compound  system  functional  remark  result
gas-phase reaction Ni(CH2CHCH2)2 → Ni + CH2CHCH2CH2CHCH2  -  CCSD(T)//PBE0-D3(BJ)  not checked against measurements; a large T1 diagnostic; a ground state's spin is unsure  reaction enthalpy at 298 K 333.1 kJ/mol
gas-phase reaction SiF3I → SiF3 + I  -  CCSD(T)//PBE0-D3(BJ)  -  reaction enthalpy at 298 K 328.5 kJ/mol
the gas-phase ligand exchange Ga(C2H5)3 + SiH2Cl2 → Ga(C2H5)2Cl + SiH2ClCH2CH3  -  CCSD(T)//ωB97X-D3(BJ)  not checked against measurements  reaction enthalpy at 298 K -67.1 kJ/mol
gas-phase ligand-exchange reaction NbCl₅ + Si₂H₆ → NbHCl₄ + SiH₃SiH₂Cl  -  PW6B95-D3(BJ)//ωB97X-D3(BJ)  not checked against measurements  reaction enthalpy at 298 K 19.9 kJ/mol
the gas-phase reaction CH3C(O)OH + Si(OCH3)(OSiH3)3 → CH3OH + Si(OSiH3)3(OC(O)(CH3))  second reactant: a molecular model of a methoxy group; surface modeled: silica  PW6B95-D3(BJ)//ωB97X-D3(BJ)  not checked against measurements  reaction enthalpy at 298 K 0.4 kJ/mol
gas-phase reaction BiH2(CF3) → BiH + CHF3  -  r²SCAN-D4//PBE0-D3(BJ)  not checked against measurements; spin-orbit coupling is treated only roughly  reaction enthalpy at 298 K -30.6 kJ/mol
gas-phase reaction Ti(OMe)3(OEt) → TiH(OMe)3 + MeCHO  -  ωB97M-V//PBE0-D3(BJ)  not checked against measurements  reaction enthalpy at 298 K 202.8 kJ/mol; Gibbs energy of reaction at 298 K and 1 bar 154 kJ/mol; Gibbs energy of reaction at 500 K and 1 bar 117 kJ/mol; Gibbs energy of reaction at 700 K and 1 bar 81 kJ/mol
gas-phase reaction Al(iBu)3 + NH3 → Al(iBu)2(NH2) + isobutane  -  r²SCAN-D4//PBE0-D3(BJ)  not checked against measurements  reaction enthalpy at 298 K -104.5 kJ/mol
the gas-phase ligand exchange Ti(N(CH3)2)4 + AlCl3 → Ti(N(CH3)2)3Cl + Al(N(CH3)2)Cl2  -  PW6B95-D3(BJ)//ωB97X-D3(BJ)  not checked against measurements  reaction enthalpy at 298 K -59.4 kJ/mol
gas-phase reaction CH2CCHC(CH2)OH → CH2CCHCCH + H2O  -  r²SCAN+rVV10//PBE0-D3(BJ)  not checked against measurements  reaction enthalpy at 298 K 152.6 kJ/mol
the gas-phase abstraction SiH2I2 + CH3 → SiH2I + CH3I  -  r²SCAN-D4//ωB97X-D3(BJ)  -  reaction enthalpy at 298 K 70.4 kJ/mol
gas-phase reaction NbF5 → NbF4 + F  -  optB88-vdW//PBE0-D3(BJ)  not checked against measurements  reaction enthalpy at 298 K 555.5 kJ/mol